Task: estimate the DFT-r2SCAN result for Rh [Fm-3m] (in tension along [100], other stresses relaxed) (remark: run without spin, though a magnetic state lies lower at the highest stress; past the first instability in r2SCAN).
Answer: spacing of the Rh-Rh neighbours stretched most by the load at 27.5% strain in tension 3.011 Å, spacing of the Rh-Rh neighbours stretched most by the load at 30% strain in tension 3.046 Å, spacing of the Rh-Rh neighbours stretched most by the load at 32.5% strain in tension 3.081 Å, spacing of the Rh-Rh neighbours stretched most by the load at 35% strain in tension 3.117 Å and spacing of the Rh-Rh neighbours stretched most by the load at 37.5% strain in tension 3.153 Å

Q: What does DFT-HSE06 give for near-interface oxygen vacancy in a-HfO2/a-InGaZn4O7 (interface 2, depth 3.1 Å into a-HfO2, CN(Hf) = 3, CN(Zn) = 1) (remark: one site in one model)?
A: The total spin magnetisation in charge state 0 is 0.00 μ_B and the shortest Zn–Hf separation across the vacancy, charge state 0 is 2.87 Å.

Task: estimate the a mean-field microkinetic model on rev-vdW-DF2 (worse than guessing on published processes) result for thermal ALD of Ir on Ir(111) from IrH(CO)4, then HCOOH (doses: 10 Pa for 2 s then 100 Pa for 10 s, with 5 s purges) (remark: this model missed its lab check; the model has no sink for the precursor's carbon, so any that stays limits growth; unlimited, CVD-like growth from an endless supply of gas, with solid C favoured).
Answer: net GPC (Ir, 100 °C) 4.4 atoms/nm², net GPC (Ir, 200 °C) 1800 atoms/nm², net GPC (Ir, 300 °C) 120000 atoms/nm² and net GPC (Ir, 400 °C) 120000 atoms/nm²

Task: estimate the r2SCAN+rVV10 result for Pca21-phase Hf0.5Zr0.5O2 with V on 12.5% and vacancies on 3.12% of the cation sites, the vacancies compensating the dopant charge (fully relaxed at zero stress, one Zr14Hf13V4O64 special quasirandom structure, uniform switching path that exchanges the polar and spacer layers).
Answer: volume per cation site (TS) 33.52 Å^3 and calculated bandgap (at the transition state) 1.98 eV

Task: estimate the rev-vdW-DF2//r2SCAN+rVV10 result for the reaction MoO2Cl2 → MoO2Cl* + Cl* at a full inhibitor layer of ethanethiol (bound by EtSH → C2H5S* + ½ H2; 5.0 per nm²), less one molecule per cell, on TiN (100), bare (surface cell area 1.78 nm²) (remark: not checked against measurements; from a constrained structure, not a true saddle; its electronic state is in doubt; the inhibitors move aside, over an unknown barrier).
Answer: transition-state energy relative to the separated reactants -1.87 eV, activation energy Ea referenced to the adsorbed state 0.58 eV and increase in TS energy caused by the inhibitor, relative to the uninhibited surface, each at its best site 1.38 eV

Q: What does LC-ωPBE-D3(BJ)/SMD//B3LYP-D4 with no outer waters give for the aqueous conversion of [Ni(CH2N5)(OH)(H2O)4] (octahedral, triplet, ligand bound by 1 ring N) to [Ni(CH2N5)(OH)(H2O)3] (trigonal bipyramidal, triplet, ligand bound by 1 ring N) (balanced by liquid water; ligand, in any protonation state: 5-aminotetrazolate) (remark: not checked against measurements)?
A: The standard Gibbs energy difference (products − reactants) at 25 °C is 7.1 kJ/mol.

Q: What does ωB97X-D3(BJ) give for gaseous Al(allyl)Me2 (name: (allyl)dimethylaluminium)?
A: The energy of zero-point vibrations is 3.867 eV.

Q: What does LAK on r2SCAN geometries give for SiGe (F-43m) with Tl on 1.56% of the Ge sites (3.7×10²⁰ cm⁻³) (ordered alloy, periodic array of neutral dopants, at the undoped r2SCAN lattice, no spin-orbit coupling) (remark: not checked against measurements)?
A: The carrier group velocity at the Fermi surface divided by that of the pristine host band, corrected for the array's zone folding is 0.91, the spectral weight retained by the unfolded band at EF is 72 %, the fraction of the band's weight on thallium at the Fermi surface is 7.8 % and the Fermi-surface band character from the original atom on the dopant site, before substitution is 0.9 %.